compound  system  method  remark  initial-state In 1s binding energy relative to the average for indium in the defect-free film [eV]  initial-state In 1s core-level binding energy shift relative to the same atom in the defect-free structure [eV]
low-density amorphous InGaZnO4 (5.24 g/cm³)  In atom (bonded to 5 O; 3.12 Å from the defect) at interstitial H (charge -1; as a hydroxyl; nearest metals Ga at 2.5 Å, In at 2.6 Å, Zn at 2.8 Å, In at 3.0 Å and In at 3.1 Å)  DFT (r2SCAN)  not checked against measurements; a learned potential made the glass; metals trap two of the electrons, and in HSE06 such forms are almost never as stable as charge +1; without the cell's charged background, about 0.2 eV higher per unit of positive charge; with the core hole its sign may differ  -0.36  0.21